- C on O's site near the interface of amorphous SiO2 on amorphous InGaZnO4 (model 2), 6.6 Å into the amorphous InGaZnO4 from interface 1: TASK (remark: one site in one model; the glass itself may hold the carrier; includes a wider rearrangement of the stack; an unsure charge correction; the same calculation in HSE06 missed its lab check) transition level above valence band of amorphous InGaZnO4 (+6/+4) 1.62 eV
- C replacing O, plus added H, near the interface of an amorphous HfO2 layer on amorphous InGaZnO4, 6.7 Å into the amorphous InGaZnO4 from interface 1: r²SCAN (remark: one site in one model; one charge is only metastable; the glass itself may hold the carrier; the passivant doesn't stay bonded at the defect; a nearby site is lower; a lower state of another sort isn't counted; includes a wider rearrangement of the stack; an unsure charge correction; the same calculation in HSE06 missed its lab check) transition level above valence band of amorphous InGaZnO4 (+7/+5) 1.89 eV, transition level above valence band of amorphous InGaZnO4 (+7/-1) 1.66 eV
- oxygen vacancy near the a-Al2O3/a-InGaZnO4 interface, 0.4 Å into the amorphous Al2O3 from interface 2: HSE (remark: one site in one model; a metastable level; includes a wider rearrangement of the stack; this method missed its lab check) transition level above valence band of amorphous InGaZnO4 (+1/0) 2.18 eV